r²SCAN run on GaAl7N8 (Cm), Nb on Ga's site, an ordered alloy (remark: the spin is unsure) finished: local magnetic moment on the Nb atom in charge state -1, within its PAW sphere = 1.62 μB
r²SCAN ΔSCF on r²SCAN+rVV10 geometries run on bare monoclinic HfO2(001), surface Hf atom (bonded to 5 O, and to N of the adsorbate; 0.9 Å below the adsorbate-free surface's top heavy atom) beside intact adsorbed N2O, coverage 0.95 per nm² (remark: its lab check passed, but had no case like this; the surface is metastable, as it has a lower form; its calibration, in a metal, may not carry over; less sure for a transition metal in a compound) finished: binding energy Eb of the hafnium 4f7/2 level with respect to the vacuum level of the surface without adsorbates (calibrated to one measured line) = 22.42 eV
r²SCAN+rVV10//rev-vdW-DF2 run on Ir(MeCp)(cod) adsorbed on Ir(211) precovered with 1.1 (MeCp) per nm², 1.82 nm² cell, cod: 1,5-cyclooctadiene (remark: the same calculation in rev-vdW-DF2 missed its lab check on clean surfaces; an adsorbate's ring lies on the surface, and has nearly left its metal) finished: adsorption energy (negative values indicate binding) = -4.35 eV
r²SCAN ΔSCF run on amorphous gallium-zinc oxide (1:1 Ga:Zn), O atom (neighbours Ga at 1.84 Å (which has 3 O), Ga at 1.90 Å (4 O), Zn at 1.96 Å (4 O); 2.84 Å from the defect) at an O vacancy holding one H (charge +1; as H on metal; the missing O was bonded to 1 Ga and 3 Zn; nearest metals Ga at 1.9 Å, Zn at 2.1 Å, Zn at 2.7 Å, Ga at 2.8 Å and Zn at 3.1 Å) (remark: not checked against measurements; a learned potential made the glass; without the cell's charged background, about 0.2 eV higher per unit of positive charge) finished: O 1s XPS binding energy shift vs. the mean over O atoms in the defect-free film = 0.17 eV
r²SCAN run on dangling-bond center Ga2Al≡As• near the interface between Al2O3 and an As-terminated GaAs(001) substrate, 1.0 Å into the GaAs from interface 2, the lower As-terminated (001) face of GaAs against Al2O3, total charge +1, reaction: among the atoms of As-H, a step that breaks As-H and forms As-H and As-As (remark: one path at one site in one model; not checked against measurements) finished: energy of the initial state relative to the neutral passivated site alone and a hole at the valence edge of GaAs = 0.09 eV, ΔEFS vs. neutral passivated site and a hole at the GaAs valence band maximum = -0.26 eV
PBEsol run on Si(100)-(2×1):H,NH2 (one of each per dimer, NH2 at the same end of every dimer in a row), band of the skeletal bend at N bonded to two C and Hf (mixed with the skeletal bend at Hf bonded to five N; 3 modes per cell) at the reacting site after the step N-H* + Hf(NEtMe)4 → N-Hf(NEtMe)3* + HNEtMe, 1.2 nm² cell (remark: not checked against measurements; the product may have lower forms; rough, from few k-points) finished: total in-plane IR intensity per cell (both components added) = 31 km/mol
r²SCAN+rVV10 run on OH-terminated α-cristobalite SiO2(101), 4.9 single SiOH/nm², reaction O-Sb(NMe2)2* + O → O-Sb(NMe2)(NMeCH2)* + OH (hydrogen abstraction by a radical; following O-H* + Sb(NMe2)3 → O-Sb(NMe2)2* + HNMe2; the grafted Sb is bonded to one O of the surface), 1.63 nm² cell finished: ZPE correction to the reaction energy, separated reactants → separated products = -0.12 eV
HSE06 run on rutile TiO2, Tc_Ti defect, charge 0, spin 3/2, about D2h symmetry, nucleus: Ti with 6 O at 1.92 to 1.99 Å, 3.57 Å from the atom with the most spin, mean of 4 alike (remark: not checked against measurements) finished: CQ(⁴⁷Ti) = -17.0 MHz, ηQ = 0.22
r²SCAN+rVV10 run on AlN(10-10) (clean surface), etch step *Al + *NH2 + HCl(g) → *Al-Cl + NH3(g) (HCl turning NH2 into NH3; once the site has reacted with 2 HCl), 0.93 nm² cell finished: calculated initial thin-slab band gap including surface states = 3.21 eV, calculated band gap Eg of the thin slab after reaction (surface states included, any gas-phase product removed) = 3.20 eV
RPBE//r²SCAN+rVV10 run on HCl-adsorbed rutile GeO2(110) (surface density 3.7 HCl nm⁻², no preadsorbed species), removal of one surface atom as H2O(g), 1.07 nm² cell (remark: not checked against measurements; an upper bound; sensitive to the slab's thickness) finished: removal energy of the most easily removed site found, with surface species providing any ligands = 2.19 eV
r²SCAN run on 2H-MoS2 (P63/mmc), Re on Mo's site next to interstitial H, 2H polytype, at the measured lattice, charge 0, Cs symmetry, local vibrational mode: the 3rd highest of 3, a bend or wag of H across its bond to S finished: fraction of the mode's kinetic energy localized on the defect's H atom = 0.97, fraction of the mode's kinetic energy on one S atom 1.39 Å from the defect H atom = 0.02, inclination to the c axis of the motion of the hydrogen atom in the defect = 88 degrees
r²SCAN+rVV10 on rev-vdW-DF2 geometries run on clean β-Ga2O3(010), ordered monolayer of the alcohol C4H10O (R-OH → RO* + H*, R = butyl, H* on a surface anion), 1.46 molecules per nm², 1 per cell (remark: not checked against measurements; the uncoated surface has a lower, rebuilt form; includes a rearrangement of the surface) finished: SAM formation energy per molecule vs the unfunctionalized surface and gas-phase precursor (negative if exothermic) = -2.90 eV
r²SCAN+rVV10//rev-vdW-DF2 run on ZrCl4* + SiCl3* → ZrCl3* + SiCl4* on Si-terminated ZrSi2(021), indexed in the c < a < b setting (remark: the same calculation in rev-vdW-DF2 missed its lab check; close to its periodic image, so may depend on the cell's size; a lower path, on which other bonds change too, may exist; further bonds break past the saddle) finished: activation energy relative to the separately adsorbed reactants = 1.61 eV
r²SCAN run on ZnInGaO4 (R3m), Co on In's site, ordered model, charge +1, 1 unpaired electron finished: on-site spring constant k_min of cobalt in the most compliant direction = 18.4 eV/Å², middle eigenvalue of the on-site force-constant matrix of Co = 25.9 eV/Å², Co self-force constant along the stiffest principal axis = 25.9 eV/Å²
harmonic transition-state theory on rev-vdW-DF2 run on surface reaction RuH2(PF3)4* → RuH(PF3)4* + H* on aluminum-terminated RuAl(100) precovered with 4.3 C2H5/nm², 1.61 nm² cell (remark: this method missed its lab check on clean surfaces' barriers; the program warned about an electronic state; may be too fast, as any rise to the separated fragments isn't counted) finished: log₁₀ of the reaction probability per gas-surface collision at 300 °C, without blocking by the layer = -12.0
r²SCAN+rVV10 run on short-circuited Cu(111)/Pca2_1-Hf0.5Zr0.5O2(001)/Cu(111) heterostructure, 8 cation planes thick, ordered alloy, fcc Cu strained to fit the film, abrupt single-domain model, polarization counted from cubic fluorite, polarized from bottom to top, with one O moved from the film's outermost layer into the electrode at the bottom interface, one per 79 Å², neutral cell, planes counted from the interface that the polarization points away from (remark: not checked against measurements; the moved atom left the layer that it was put in) finished: defect-induced band-edge shift in cation plane 7 (referenced to EF) = 0.04 eV, defect-induced band-edge shift in cation plane 8 (referenced to EF) = 0.02 eV
r²SCAN run on amorphous indium-gallium oxide (2:1 In:Ga), In atom (bonded to 6 O; 3.22 Å from the defect) at an O vacancy (charge +2; the missing O was bonded to 2 In and 1 Ga; nearest metals Ga at 2.6 Å, In at 2.6 Å, In at 2.8 Å, In at 3.2 Å and In at 3.4 Å) (remark: not checked against measurements; a learned potential made the glass; includes a lasting rearrangement of the glass; without the cell's charged background, about 0.2 eV higher per unit of positive charge; with the core hole its sign may differ) finished: initial-state chemical shift of the In 1s binding energy from its mean in the defect-free film = 0.47 eV, In 1s binding energy shift in the initial-state approximation, relative to the same atom without the defect = 0.02 eV
r²SCAN molecular dynamics run on (0001) surface of ruthenium, initially bare, with 1.3 oxygen atoms added per square nanometer, recoil ejection of O from the surface, kick along the outward normal to the O atom, which has 3 O-Ru bonds to the surface and is outermost, 0.76 nm² cell at 0 K, one trajectory after a recoil of 6.549 eV finished: strongest attractive force pulling the oxygen atom back towards the surface = 4.70 eV/Å, upward displacement of the O atom at maximum force = 0.80 Å, θ_exit (from the surface normal, as the O comes clear) = 5 degrees, lateral kinetic energy of the O atom as it clears the surface = 0.00 eV, slab kinetic energy as the O atom clears the surface = 0.26 eV, maximum atomic displacement in the slab as the O atom clears the surface = 0.18 Å
harmonic transition-state theory on rev-vdW-DF2 run on SiH2I2* → SiH2I* + I* on Si-terminated tetragonal WSi2(112) with 5.6 I/nm² preadsorbed, 1.24 nm² cell (remark: this method missed its lab check on clean surfaces' barriers; the surface itself rearranges; the layer rearranges into a higher form than its reference, and a lower one may exist; an adsorbed state may be short-lived; the layer has a lower arrangement that the search missed; may include a further rebuilding of the surface) finished: common logarithm of the rate constant of the back reaction in s⁻¹ per site, at 300 °C and unit coverages = 3.5
BEEF-vdW on rev-vdW-DF2 geometries run on α-Al2O3(0001) (hydroxylated, 15.3 μ-OH/nm²), ordered monolayer of the aminosilane C15H35NOSi (O-H* + R-SiMe2(NMe2) → O-SiMe2R* + HNMe2, R = 11-hydroxyundecyl) (remark: not checked against measurements; a small difference, which magnifies errors) finished: incremental reaction energy per added molecule (2.04 → 2.56 nm⁻², negative if exothermic) = -0.4 eV, incremental reaction energy per added molecule (2.56 → 3.41 nm⁻², negative if exothermic) = 4.3 eV
r²SCAN+rVV10 run on SiH(NMe2)3 adsorbed on bare GaN(10-10), coverage 1.01 per nm², intact (remark: at best metastable, as a reacted form is lower in r2SCAN+rVV10) finished: shortest N(adsorbate)-Ga(surface) bond length = 2.19 Å, largest Δr(Si–N) upon adsorption = 0.083 Å, largest Δr(C–N) upon adsorption = 0.048 Å, largest Δr(Si–H) upon adsorption = -0.030 Å
r²SCAN on r²SCAN+rVV10 geometries run on slab model of the orthorhombic Pca21 Hf0.5Zr0.5O2 (111) surface (free-standing, 6 cation layers), polar axis c, Hf and Zr in alternate planes, 1×2 cell, with 2 × (OH⁻ added on the positive face and H⁺ added on the negative face), doped with 1 Si for Hf per 91 Å² cell, dopants in the outermost cation layer at the polarization's negative face (remark: not checked against measurements) finished: Si substitution energy referenced to α-cristobalite (taken up) and monoclinic HfO2 (given off) = 0.656 eV per Si
RPBE//rev-vdW-DF2 run on SiH3N(CH3)2* on acac-precovered Si-terminated CoSi2(111) (3.4 acac per nm²), 1.49 nm² cell, acac: acetylacetonate (remark: the same calculation in rev-vdW-DF2 missed its lab check on clean surfaces; the surface itself rearranges; the layer rearranges into a lower form than its reference; an adsorbed state may be short-lived; it may split as it lands; the layer has a lower arrangement that the search missed; the clean surface's cell may differ in width; it binds differently on the clean surface) finished: ΔE_ads relative to the clean surface (positive = weaker adsorption) = 0.09 eV
rev-vdW-DF2//r²SCAN+rVV10 run on F-terminated m-HfO2(-111) (18.3 F nm⁻²), reaction Hf(NMe2)3* + F* + HNMe2(g) → Hf(NMe2)4* + HF(g) at a top Hf atom (originally bonded to 6 F; already out on the surface, 6.3 Å from its lattice site), in a rebuilt form of the surface, 1.31 nm² cell (remark: not checked against measurements; includes a rearrangement of the surface; the surface has many rebuilt forms, and lower ones may exist; the surface is metastable, as it has a lower form) finished: energy change on ligand uptake = 0.98 eV
r²SCAN run on amorphous In-Ga-Zn oxide (In:Ga:Zn = 1:3:6), O atom (bonded to 1 Ga and 3 Zn; 3.17 Å from the defect) at an O vacancy holding two H (charge +2; as one H on metal and a hydroxyl; the missing O was bonded to 4 Zn; nearest metals Zn at 1.8 Å, Zn at 2.1 Å, Zn at 2.7 Å, Zn at 2.9 Å and Ga at 3.5 Å) (remark: not checked against measurements; a learned potential made the glass; without the cell's charged background, about 0.2 eV higher per unit of positive charge; with the core hole its sign may differ) finished: initial-state chemical shift of the O 1s binding energy from its mean in the defect-free film = 0.45 eV, O 1s binding energy shift in the initial-state approximation, relative to the same atom without the defect = 0.07 eV
HSE06-D3(BJ)//r²SCAN+rVV10 run on β-Si3N4(0001) with 6.0 NH2 and 6.0 NH per nm², reaction N-H* + N-Si(NH2)3* → (N)2Si(NH2)2* + NH3 (condensation; following N-H* + SiCl4 → N-SiCl3* + HCl and then N-SiCl3* + NH3 → N-SiCl2(NH2)* + HCl and then N-SiCl2(NH2)* + NH3 → N-SiCl(NH2)2* + HCl and then N-SiCl(NH2)2* + NH3 → N-Si(NH2)3* + HCl; the grafted Si is bonded to one NH of the surface), 1.50 nm² cell finished: calculated band gap of the thin slab before the reaction step (surface states included) = 4.11 eV, highest occupied orbital energy E_HOMO of the unreacted slab (vacuum level at zero) = -4.95 eV, E_LUMO − E_vac of the slab before reaction = -0.84 eV, calculated band gap Eg of the thin slab with surface states at the transition-state geometry = 3.60 eV, calculated band gap of the thin slab after the reaction step (surface states included, any gas-phase product removed) = 4.18 eV, E_HOMO − E_vac of the slab after the reaction step with any gaseous product removed = -5.00 eV
optB88-vdW//rev-vdW-DF2 run on the reaction CH3CH2I* → CH3CHI* + H* on Rh(111) precovered with 9.9 CO per nm², 1.01 nm² cell (remark: not checked against measurements; the layer rearranges into a higher form than its reference, and a lower one may exist; an adsorbed state may be short-lived) finished: reaction energy E_rxn, non-interacting separate adsorbates = 0.98 eV
r²SCAN+rVV10//rev-vdW-DF2 run on the reaction CoCl2* → CoCl* + Cl* on Co/Si-terminated CoSi(100) precovered with 3.4 N(CH3)2 per nm², 1.17 nm² cell (remark: this method puts whole depositions too far uphill; the energy of spin polarization is rev-vdW-DF2's; the slab's lower magnetic state isn't used) finished: reaction energy E_rxn, non-interacting separate adsorbates = -0.57 eV
r²SCAN+rVV10 run on wurtzite-type Al0.67Sc0.33N with yttrium substituted on 16.7% of the cation sites, (0001) film at -1% biaxial strain, one quasi-random Al24Sc16Y8N48 cell, lowest unconstrained path found for polarization reversal in 48 formula units finished: volume per cation site at the transition state = 25.11 Å3, transition-state c/a ratio = 1.515, calculated bandgap (at the transition state) = 2.91 eV
HSE06-D3(BJ)//r²SCAN+rVV10 run on (100) surface of β-ZrF4, reaction Zr* + DME(g) → Zr(DME)* (DME = 1,2-dimethoxyethane) at a top Zr atom (originally bonded to 6 F), 1.54 nm² cell (remark: not checked against measurements) finished: energy change on ligand uptake = -1.48 eV
DD-PBE0 on HSE06 geometries run on 4H-SiC (P63mc), Cl on C's site next to vanadium (V, which isn't a vacancy) on Si's site, 4H polytype, charge 0, spin 1, on the quasi-cubic site of C and the quasi-cubic site of Si, about Cs symmetry, nucleus: V with 4 C at 1.98 to 2.46 Å and 1 Cl at 2.35 Å, part of the defect and with the most spin (remark: transition-metal guests' couplings missed their lab check; the orbital term is left out, and may be large) finished: isotropic part of the ⁵¹V A tensor = -99.4 MHz, axial anisotropy (A∥ − A_iso)/2 of the ⁵¹V hyperfine tensor = 39.9 MHz
r²SCAN-D4/SMD//B3LYP-D4 run on Sc-O bond scission in Sc(OH)2(H2O)-OSi(OH)3 (Sc silicate cluster model) by H2O2 in water without O-O bond cleavage, 3 further explicit waters, etchant at 1 mol/L, a path on which the metal first binds the new group (remark: this method missed its lab check; includes the metal's uptake of water; the metal may hold too few waters; forms with a further bridge, which can be much lower, were left out) finished: third-intermediate free energy relative to infinitely separated reactants (non-water ligand added to the metal, bond still intact, T = 25 °C) = -41.4 kJ/mol, TS4 Gibbs energy ΔG referenced to the separate reactants at 25 °C (Sc–O bond rupture) = -28.3 kJ/mol, ΔG of the product complex vs. separated reactants (25 °C) = -53.0 kJ/mol